Computed values

hybrid DFT (HSE06) run on (010) monoclinic MnCu₂Zn₆ surface in No. 12, d_slab = 3.8 Å (remark: not the ground state; doubtful: it includes the strain energy of another functional's geometry) finished: surface energy γ = 1.0 J/m^2
r2SCAN+D3(BJ) run on tetragonal BaTiO₃, neutral Ti-site vacancy (V_Ti), periodic cell with 40 atoms finished: total spin moment m_s of the cell = 4 μB, largest atomic spin magnetic moment = 0.531 μB
DFT (r2SCAN) run on monoclinic La₅Pt₂ in No. 15 finished: density of states within about 0.4 eV of the Fermi energy = 1.111 states/eV per atom
hybrid DFT (HSE06) run on tetragonal Zr₄NiCu in No. 97 finished: calculated bandgap energy = 0.0 eV
r2SCAN+D3(BJ)-ATM run on rhombohedral CuHfNS in No. 166 finished: m_e* = 0.80 m_0
DFT (r2SCAN) run on cubic Pd₂Si in No. 225, Ga incorporated on the Si sublattice (Ga_Si), 1 out of 8 finished: ΔE_sub = 0.1 eV
DFT (LDA) run on Au5Sn in R32, Cu substituting for Au (next to 10 Au and 2 Sn), 1 in 20 (remark: doubtful: it includes the strain energy of another functional's geometry) finished: ΔE_sub = 0.2 eV
PET-OMAD-S (machine-learned potential) run on hexagonal TiV₂ in No. 194 finished: G_H = 25.71 GPa, Hill-averaged Young's modulus = 72.79 GPa, C11 = 190.5 GPa, C12 = 114.7 GPa, C13 = 122.1 GPa, C33 = 197.4 GPa
MACE-MPA-0 (machine-learned potential) run on (010) orthorhombic Fe₄Ni₅ surface in No. 71, d_slab = 17.6 Å (remark: doubtful: a label or description may not fit the structure that was computed) finished: surface energy γ = 2.9 J/m^2
DFT (r2SCAN) run on tetragonal AuCu₅Ga₂ in No. 139, neutral Cu antisite on the Ga site (Cu_Ga), 32-atom host supercell, chemical potentials taken from the elemental phases finished: E_f = 0.3 eV
hybrid DFT (HSE06) run on (110) tetragonal NbN surface in No. 109, d_slab = 6.1 Å finished: calculated minimum direct band gap = 0.660 eV
DFT (PBEsol) run on TiPdP, thin (001)-oriented layer, about 11 Å thick, orientation given in the ordered crystal's axes, with vanadium in place of the outermost titanium finished: magnetic moment per atom = 0.2 Bohr magnetons per atom
DFT (PBEsol) run on tetragonal Y₂ScZn in No. 99, Lu incorporated on the Y sublattice (Lu_Y) (next to 1 Sc, 8 Y and 4 Zn), 1 out of 16 finished: density of states within about 0.4 eV of the Fermi energy = 1.243 states/eV per atom
WC run on tetragonal V₅MnFe₄ in No. 123 finished: density of states within about 0.2 eV of the Fermi energy = 1.195 states/eV per atom, spin polarisation in the vicinity of the Fermi level = 57.04 %, largest atomic spin magnetic moment = 0.906 μB
DFT (r2SCAN) run on cubic Co₄AgSe₈ in No. 216 finished: mean atomic volume = 20 A^3/atom
hybrid DFT (HSE06) run on (10-10) hexagonal Hf₆NiSe₂ surface in No. 189, d_slab = 12.7 Å (remark: doubtful: it includes the strain energy of another functional's geometry) finished: surface energy γ = 1.3 J/m^2
DFT (PBEsol) run on (010) double perovskite Ca₂FeOsO₆ surface, d_slab = 11.0 Å (remark: doubtful) finished: largest atomic spin magnetic moment = 3.421 μB
r2SCAN+rVV10 run on MgCd2Se3 in Cm, neutral Cd interstitial, 24-atom cell, from the pure elements finished: E_f = 2.8 eV
DFT (r2SCAN) run on rhombohedral Au₃TaSe₃S in No. 160 finished: mean atomic volume = 28 A^3/atom
hybrid DFT (HSE06) run on (11-20) rhombohedral LaCrAs₂ surface in No. 166, d_slab = 8.0 Å finished: magnetic moment per atom = 0.8 Bohr magnetons per atom
TM run on orthorhombic MgFeCr₄O₈ in No. 44 finished: density of states within about 0.4 eV of the Fermi energy = 0.202 states/eV per atom, spin polarisation in the vicinity of the Fermi level = -99.92 %, largest atomic spin magnetic moment = 3.422 μB
rVV10 run on SiS2 in P21/c, Mo substituting for Si, 1 in 12 finished: total spin moment m_s of the cell = 2 μB, largest atomic spin magnetic moment = 1.239 μB
SevenNet-l3i5 (machine-learned potential) run on FePdP in P4/nmm finished: lowest zone-centre optic mode frequency (negative when imaginary) = 97.55 1/cm
DFT (PBEsol) run on trigonal NbMo₂CrC₂ in No. 156, Ti incorporated on the Nb sublattice (Ti_Nb), 1 out of 4 (remark: doubtful: the average over energy may be far from the value at the Fermi level itself, and can even change the other way) finished: density of states within about 0.4 eV of the Fermi energy = 0.571 states/eV per atom